TaVO4 (Cmmm), spins ferromagnetic
functional: TPSS
remark: doubtful: it includes the strain energy of another functional's geometry
heat of formation: -2.59 eV atom⁻¹

IrZr2 (I4/mcm), (001)-plane biaxial strain: -0.5%
functional: DFT-LDA
volume: 19.1 Å³ per atom